r2SCAN meta-GGA run on Mg4Pd2GeSi (P-6m2) finished: average atomic basin volume of magnesium from Bader analysis = 6.7 Å3, average atomic basin volume of palladium from Bader analysis = 32.4 Å3, average atomic basin volume of germanium from Bader analysis = 24.4 Å3, average atomic basin volume of silicon from Bader analysis = 23.9 Å3
r²SCAN+rVV10 run on C18H15ClN2O2 (P-1) finished: average atomic basin volume of carbon from Bader analysis = 9.5 Å3, average atomic basin volume of hydrogen from Bader analysis = 6.5 Å3, average atomic basin volume of oxygen from Bader analysis = 17.7 Å3, average atomic basin volume of nitrogen from Bader analysis = 11.3 Å3, average atomic basin volume of chlorine from Bader analysis = 30.3 Å3
r2SCAN meta-GGA run on Hf2CBi (P63/mmc) finished: average atomic basin volume of hafnium from Bader analysis = 14.0 Å3, average atomic basin volume of carbon from Bader analysis = 15.0 Å3, average atomic basin volume of bismuth from Bader analysis = 29.6 Å3
r²SCAN+rVV10 run on AuRhTe4 (P2/m) finished: average atomic basin volume of gold from Bader analysis = 23.9 Å3, average atomic basin volume of rhodium from Bader analysis = 17.9 Å3, average atomic basin volume of tellurium from Bader analysis = 29.0 Å3
r²SCAN+rVV10 run on TeClF3 (P4_1) finished: average atomic basin volume of tellurium from Bader analysis = 17.4 Å3, average atomic basin volume of chlorine from Bader analysis = 32.8 Å3, average atomic basin volume of fluorine from Bader analysis = 16.1 Å3
r2SCAN meta-GGA run on ZrTi6Mo2 (P-3m1) finished: average atomic basin volume of zirconium from Bader analysis = 20.8 Å3, average atomic basin volume of titanium from Bader analysis = 15.2 Å3, average atomic basin volume of molybdenum from Bader analysis = 22.2 Å3
r²SCAN+rVV10 run on TlGa5I6 (thallium gallium iodide) (C2/m) finished: average atomic basin volume of thallium from Bader analysis = 32.1 Å3, average atomic basin volume of gallium from Bader analysis = 24.6 Å3, average atomic basin volume of iodine from Bader analysis = 45.3 Å3
r2SCAN meta-GGA run on SrIn3Ga2 (Immm) finished: average atomic basin volume of strontium from Bader analysis = 19.7 Å3, average atomic basin volume of indium from Bader analysis = 28.1 Å3, average atomic basin volume of gallium from Bader analysis = 24.1 Å3
r2SCAN meta-GGA run on Mg2Ag3Sn2 (Immm) finished: average atomic basin volume of magnesium from Bader analysis = 7.3 Å3, average atomic basin volume of silver from Bader analysis = 25.6 Å3, average atomic basin volume of tin from Bader analysis = 28.6 Å3
r²SCAN+rVV10 run on TlSrPO4 (P2_1/m) finished: average atomic basin volume of thallium from Bader analysis = 31.5 Å3, average atomic basin volume of strontium from Bader analysis = 17.1 Å3, average atomic basin volume of phosphorus from Bader analysis = 2.8 Å3, average atomic basin volume of oxygen from Bader analysis = 16.4 Å3
r2SCAN meta-GGA run on Ta2Mo (P4/mmm) finished: average atomic basin volume of tantalum from Bader analysis = 16.7 Å3, average atomic basin volume of molybdenum from Bader analysis = 17.9 Å3
r2SCAN meta-GGA run on Hf3Cu4Ge2 (hafnium copper germanide) (P-62m) finished: average atomic basin volume of hafnium from Bader analysis = 14.3 Å3, average atomic basin volume of copper from Bader analysis = 14.1 Å3, average atomic basin volume of germanium from Bader analysis = 19.7 Å3
r²SCAN+rVV10 run on Ba2InGeTe5 (Cmc2_1) finished: average atomic basin volume of barium from Bader analysis = 28.2 Å3, average atomic basin volume of indium from Bader analysis = 23.2 Å3, average atomic basin volume of germanium from Bader analysis = 21.5 Å3, average atomic basin volume of tellurium from Bader analysis = 43.0 Å3
r²SCAN+rVV10 run on In3IBr2 (I4/mmm) finished: average atomic basin volume of indium from Bader analysis = 31.8 Å3, average atomic basin volume of iodine from Bader analysis = 46.8 Å3, average atomic basin volume of bromine from Bader analysis = 40.1 Å3
r2SCAN meta-GGA run on Y2ScAl6 intermetallic (P6/mmm) finished: average atomic basin volume of yttrium from Bader analysis = 16.4 Å3, average atomic basin volume of scandium from Bader analysis = 12.9 Å3, average atomic basin volume of aluminum from Bader analysis = 22.5 Å3
r2SCAN meta-GGA run on Co2Sb3 (cobalt antimonide) (R-3c) finished: average atomic basin volume of cobalt from Bader analysis = 13.0 Å3, average atomic basin volume of antimony from Bader analysis = 23.2 Å3
r2SCAN meta-GGA run on HfAgAuZn intermetallic (F-43m) finished: average atomic basin volume of hafnium from Bader analysis = 14.1 Å3, average atomic basin volume of silver from Bader analysis = 17.5 Å3, average atomic basin volume of gold from Bader analysis = 22.1 Å3, average atomic basin volume of zinc from Bader analysis = 15.3 Å3
r2SCAN meta-GGA run on Hf3NbRu4 (Pmmm) finished: average atomic basin volume of hafnium from Bader analysis = 12.7 Å3, average atomic basin volume of niobium from Bader analysis = 13.8 Å3, average atomic basin volume of ruthenium from Bader analysis = 20.1 Å3
r2SCAN meta-GGA run on Sr2Au2Pb intermetallic (Cmmm) finished: average atomic basin volume of strontium from Bader analysis = 19.9 Å3, average atomic basin volume of gold from Bader analysis = 30.0 Å3, average atomic basin volume of lead from Bader analysis = 43.2 Å3
r²SCAN+rVV10 run on C24H10Cl4N2 (C2/c) finished: average atomic basin volume of carbon from Bader analysis = 9.8 Å3, average atomic basin volume of hydrogen from Bader analysis = 6.7 Å3, average atomic basin volume of nitrogen from Bader analysis = 22.4 Å3, average atomic basin volume of chlorine from Bader analysis = 27.9 Å3
r²SCAN+U+rVV10 run on Cu3NiBr8 (copper nickel bromide) (C2/m) finished: average atomic basin volume of copper from Bader analysis = 11.8 Å3, average atomic basin volume of nickel from Bader analysis = 11.2 Å3, average atomic basin volume of bromine from Bader analysis = 30.6 Å3
r²SCAN+rVV10 run on HgBrCl (P2_1/m) finished: average atomic basin volume of mercury from Bader analysis = 22.5 Å3, average atomic basin volume of bromine from Bader analysis = 34.9 Å3, average atomic basin volume of chlorine from Bader analysis = 31.0 Å3
r2SCAN meta-GGA run on Ag2ZnF8 (silver zinc fluoride) (P4/mcc) finished: average atomic basin volume of zinc from Bader analysis = 8.4 Å3, average atomic basin volume of silver from Bader analysis = 14.0 Å3, average atomic basin volume of fluorine from Bader analysis = 13.2 Å3
r²SCAN+rVV10 run on K5AgP2 (P63/mmc) finished: average atomic basin volume of potassium from Bader analysis = 24.9 Å3, average atomic basin volume of silver from Bader analysis = 33.2 Å3, average atomic basin volume of phosphorus from Bader analysis = 48.7 Å3
r²SCAN+rVV10 run on Ba8AsN2 (C2/m) finished: average atomic basin volume of barium from Bader analysis = 60.1 Å3, average atomic basin volume of arsenic from Bader analysis = 51.1 Å3, average atomic basin volume of nitrogen from Bader analysis = 26.1 Å3
r2SCAN meta-GGA run on Ni6PdAl (P4/mmm) finished: average atomic basin volume of nickel from Bader analysis = 11.9 Å3, average atomic basin volume of palladium from Bader analysis = 14.5 Å3, average atomic basin volume of aluminum from Bader analysis = 5.0 Å3
r2SCAN meta-GGA run on Fe10GaB3 (iron gallium boride) (Fm-3m) finished: average atomic basin volume of iron from Bader analysis = 11.0 Å3, average atomic basin volume of gallium from Bader analysis = 13.8 Å3, average atomic basin volume of boron from Bader analysis = 8.8 Å3
r2SCAN meta-GGA run on Na3AlB4O9 (P2_1/m) finished: average atomic basin volume of sodium from Bader analysis = 8.6 Å3, average atomic basin volume of aluminum from Bader analysis = 3.6 Å3, average atomic basin volume of boron from Bader analysis = 1.4 Å3, average atomic basin volume of oxygen from Bader analysis = 16.0 Å3
r²SCAN+U run on CaMnO(BO3) (Pnma) finished: average atomic basin volume of calcium from Bader analysis = 12.1 Å3, average atomic basin volume of manganese from Bader analysis = 7.9 Å3, average atomic basin volume of boron from Bader analysis = 1.6 Å3, average atomic basin volume of oxygen from Bader analysis = 13.7 Å3
r2SCAN meta-GGA run on MgZn4S5 (magnesium zinc sulfide) (P3m1) finished: average atomic basin volume of magnesium from Bader analysis = 6.1 Å3, average atomic basin volume of zinc from Bader analysis = 13.2 Å3, average atomic basin volume of sulfur from Bader analysis = 28.6 Å3
r2SCAN meta-GGA run on Ag3VO4 (silver vanadium oxide) (Pmn2_1) finished: average atomic basin volume of silver from Bader analysis = 18.6 Å3, average atomic basin volume of vanadium from Bader analysis = 7.4 Å3, average atomic basin volume of oxygen from Bader analysis = 13.6 Å3
r2SCAN meta-GGA run on Pd5Zn2Sb (palladium zinc antimonide) (Fmm2) finished: average atomic basin volume of palladium from Bader analysis = 16.3 Å3, average atomic basin volume of zinc from Bader analysis = 12.1 Å3, average atomic basin volume of antimony from Bader analysis = 17.0 Å3